In experiments on unstrained ZnGeP2 (chalcopyrite, I-42d), the electronic permittivity is 10.07 and the refractive index is 3.09. Within PBEsol, chalcopyrite ZGP (shear strain of +1.12% between the [100] and [001] directions) (remark: doubtful) is found to have a one-third of the trace of the high-frequency dielectric tensor of 12.29 and a direction-averaged n(0) of 3.506. CsClF2 (Pnnm) was studied in r2SCAN, where its one-third of the trace of the high-frequency dielectric tensor equals 2.177 and its direction-averaged n(0) equals 1.476. Mg₂In₂O₅ (No. 160) (+3% [0001] uniaxial strain, lateral dimensions fixed) was studied in r²SCAN+D3(BJ), where its one-third of the trace of the high-frequency dielectric tensor equals 3.688, its direction-averaged n(0) equals 1.920 and its birefringence Δn (ne − no) equals -0.053. potassium dichloroargentate (No. 12) was studied in PBEsol, where its one-third of the trace of the high-frequency dielectric tensor equals 2.378 and its direction-averaged n(0) equals 1.542. GaBP₂ (No. 160) was studied in PBEsol (remark: doubtful), where its one-third of the trace of the high-frequency dielectric tensor equals 10.67, its average lattice thermal conductivity at room temperature equals 52.77 W/(m·K), its κ_lat ⊥ c at room temperature equals 53.59 W/(m·K), its lattice thermal conductivity κL along c at room temperature equals 51.12 W/(m·K), its direction-averaged lattice contribution to the thermal conductivity at room temperature with every element isotopically pure equals 56.92 W/(m·K) and its direction-averaged n(0) equals 3.267. Within r²SCAN+D3(BJ)-ATM, HfZr₂SiO₈ (No. 111) is found to have a one-third of the trace of the high-frequency dielectric tensor of 4.584, a direction-averaged n(0) of 2.141 and a birefringence Δn (ne − no) of -0.008. Within PBEsol, LiIrSe₂ (No. 164) (remark: doubtful) is found to have a one-third of the trace of the high-frequency dielectric tensor of 16.65 and a direction-averaged n(0) of 4.081. Within r2SCAN, Ba₂Sc₂Ag₂S₄TeSe (No. 38) (remark: doubtful) is found to have a one-third of the trace of the high-frequency dielectric tensor of 7.054 and a direction-averaged n(0) of 2.656. Within SG4, NaAg₃Cl₂I₂ (No. 5) is found to have a one-third of the trace of the high-frequency dielectric tensor of 4.074 and a direction-averaged n(0) of 2.018. Within PBEsol, InSiO₃ (No. 162) is found to have a one-third of the trace of the high-frequency dielectric tensor of 3.822, a direction-averaged n(0) of 1.955 and a birefringence Δn (ne − no) of 0.069. Within r²SCAN+D4, LiCdInSe₃ (No. 8) ((001)-plane biaxial strain: +2.4%, cell clamped out of plane) is found to have a one-third of the trace of the high-frequency dielectric tensor of 5.714 and a direction-averaged n(0) of 2.390. Within PBEsol, BaCd₂Pb₃S₆ (No. 12) (remark: doubtful) is found to have a one-third of the trace of the high-frequency dielectric tensor of 10.96 and a direction-averaged n(0) of 3.310. SrPdF₆ (No. 225) (+2% biaxial strain parallel to (001)) was studied in r2SCAN, where its one-third of the trace of the high-frequency dielectric tensor equals 2.133, its direction-averaged n(0) equals 1.460 and its birefringence Δn (ne − no) equals 0.003. LiCa₂NSe (No. 123) was studied in PBEsol (remark: doubtful), where its one-third of the trace of the high-frequency dielectric tensor equals 6.954 and its direction-averaged n(0) equals 2.637. Within LDA, Mg₂SnGeAs₂P₂ (No. 5) (remark: doubtful) is found to have a one-third of the trace of the high-frequency dielectric tensor of 10.89 and a direction-averaged n(0) of 3.299. CaIn2PbI6 (R3) was studied in r2SCAN, where its one-third of the trace of the high-frequency dielectric tensor equals 4.739 and its direction-averaged n(0) equals 2.177. BeCd₂Zn₂Te₅ (No. 160) was studied in PBEsol (remark: doubtful), where its one-third of the trace of the high-frequency dielectric tensor equals 8.763 and its direction-averaged n(0) equals 2.960. InGa2P3 (Cc) was studied in r²SCAN+D3(BJ)-ATM, where its one-third of the trace of the high-frequency dielectric tensor equals 9.559 and its direction-averaged n(0) equals 3.092. Cs3TlCl4 (I4/mmm) was studied in r2SCAN, where its one-third of the trace of the high-frequency dielectric tensor equals 2.649, its direction-averaged n(0) equals 1.628 and its birefringence Δn (ne − no) equals 0.001. Within PBEsol+U, RaZrO₃ (No. 221) is found to have a one-third of the trace of the high-frequency dielectric tensor of 5.012, a direction-averaged n(0) of 2.239 and a birefringence Δn (ne − no) of 0.000. Within PBEsol+U, TaBiV2O10 (Amm2) (remark: doubtful) is found to have a one-third of the trace of the high-frequency dielectric tensor of 6.183 and a direction-averaged n(0) of 2.486. Within r²SCAN+D4, Sr4CdS5 (I4/mmm) is found to have a one-third of the trace of the high-frequency dielectric tensor of 4.967, a direction-averaged n(0) of 2.229 and a birefringence Δn (ne − no) of -0.029. Within PBEsol, Na₃TaSe₄ (No. 121) is found to have a one-third of the trace of the high-frequency dielectric tensor of 3.877, a direction-averaged n(0) of 1.969 and a birefringence Δn (ne − no) of -0.018. Within PBEsol, RbAuF6 (R-3m) (on the lattice of CsAuF6) is found to have a one-third of the trace of the high-frequency dielectric tensor of 2.223, a direction-averaged n(0) of 1.491, a birefringence Δn (ne − no) of 0.033 and a softest optical mode frequency at q = 0 (negative if unstable) of 19.59 1/cm.